Calculated properties

hybrid DFT (HSE06) gives Sb incorporated on the Hf sublattice in ordered Hf0.5Zr0.5O2 (space group Pc) (polar orthorhombic phase, Hf and Zr in alternate (001) planes, charge 0, spin 1/2, about C1 symmetry, nucleus: O with 1 Sb at 2.04 Å, 1 Hf at 2.13 Å and 1 Zr at 2.17 Å, 2.04 Å from the atom with the most spin) (remark: this charge is never the stable one) a smallest-magnitude principal value of the ¹⁷O hyperfine tensor of -65.4 MHz, a ¹⁷O principal hyperfine coupling constant (middle by magnitude) of -65.7 MHz, a largest-magnitude principal value of the ¹⁷O hyperfine tensor of -130 MHz and a core spin-polarisation contribution to A_iso(¹⁷O) of 17.1 MHz.
hybrid DFT (HSE06) predicts that Ta incorporated on the Hf sublattice neighboring N incorporated on the O sublattice in monoclinic HfO2 (charge +1, spin 1/2, on the O site with 3 Hf at a mean 2.08 Å, about C1 symmetry, nucleus: O with 3 Hf at 2.03 to 2.16 Å, 2.8 Å from the atom with the most spin) (remark: this charge is never the stable one) has a smallest-magnitude principal value of the ¹⁷O hyperfine tensor of -4.60 MHz, a ¹⁷O principal hyperfine coupling constant (middle by magnitude) of -4.88 MHz, a largest-magnitude principal value of the ¹⁷O hyperfine tensor of -19.2 MHz and a core spin-polarisation contribution to A_iso(¹⁷O) of 3.87 MHz.